First-principles data

LAK on r2SCAN geometries predicts that an In atom (neighbours O at 2.06, 2.10, 2.14, 2.24, 2.51 and 2.54 Å; nearest metal Zn at 3.13 Å; 4.77 Å from the defect) at an O vacancy (charge +1; the missing O was bonded to 2 Ga and 1 Zn; nearest metals Zn at 1.8 Å, Ga at 1.8 Å, Ga at 2.8 Å, Ga at 3.7 Å and In at 3.9 Å) in low-density amorphous structure of InGaZnO₄ at 5.24 grams per cubic centimetre (remark: a learned potential made the glass; this form is never the stable one in HSE06) has a N_s↑ − N_s↓ in the atom's PAW sphere of 0.003 electrons, an atomic p spin population (PAW sphere) of 0.001 electrons and a local d spin magnetization in the PAW sphere of 0.001 electrons.